Calculated properties

HfNi<sub>2</sub>P<sub>2</sub> (P-3m1, No. 164) was studied in r2SCAN, where its volume per atom equals 14.1 Å^3/atom.